Calculated properties

compound  space group  system  method  remark  result
As2 Mg2 Sr1  I4/mmm  -  DFT (PBEsol)  -  lowest zone-centre optic mode frequency (negative when imaginary) 55.15 cm^-1
Bi1 La1 Mn1 O6  P312  -  DFT (r2SCAN)  not the ground state  largest local magnetic moment (spin contribution) 2.622 Bohr magnetons
Ba1 Li1 Mg2  P4/mmm  -  DFT (PBEsol)  -  volume 31.5 Å³/atom
ordered KCuSe<sub>0.25</sub>S<sub>0.75</sub>  Imm2  -  hybrid DFT (HSE06)  without LO-TO splitting  ω<sub>max</sub>(Γ) 301 cm^-1
O6 S1 Sr1 Zr1  P312  +3.6% shear, axes [11-20] and [0001]  DFT (PBEsol)  without LO-TO splitting  ω<sub>max</sub>(Γ) 738 cm^-1
Hg1 Mn3 Te4  P1  -3% [010] uniaxial strain  PET-OMat-S (machine-learned potential)  -  volume 32.8 Å³/atom
TiNi2Al3  P4/mmm  -  DFT (r2SCAN)  -  lattice constant a 2.854 Å; c-axis lattice parameter 9.686 Å; volumetric mass density 5.184 g/cm³; average nearest-neighbor distance 2.534 Å
MnCoPtNi  Pmmm  -0.75% biaxial strain in the (001) plane  MVS  -  net magnetic moment μ 1.70 μ_B/atom
ordered Mg<sub>1.5</sub>Zn<sub>0.5</sub>SnO<sub>4</sub>  P-3m1  -  SCAN+rVV10  doubtful  directionally averaged hole effective mass (harmonic mean) 1.599 m_0
Au2 In1 Pd1  Fm-3m  -  DFT (PBEsol)  -  D(E) averaged from about 0.2 eV below to about 0.2 eV above E<sub>F</sub> 0.329 states/eV per atom; mean magnitude of the group velocity on the Fermi surface 11.55 10⁵ m/s; relative total energy (P4/mmm phase taken as zero) 66.53 meV/atom
Cs2 Po2 Zn1  P-1  -  DFT (PBEsol)  -  volume 48.7 Å³/atom
Au2 Ge1 Hg1 Te4  I-42m  -  r²SCAN+SOC  -  volume 31.5 Å³/atom